{"formula": "Al6AsP2Sb3", "sg": "Cm, monoclinic", "xc": "PBE", "remark": "doubtful: it includes the strain energy of another functional's geometry", "E_mix (ref. Al2AsSb and Al2PSb, both R3m) [meV/atom]": -0.404}
{"formula": "Al4AsPSb2", "sg": "Pm", "xc": "HSE06", "remark": "doubtful: it includes the strain energy of another functional's geometry", "E_mix (ref. Al2AsSb and Al2PSb, both R3m) [meV/atom]": 1.437}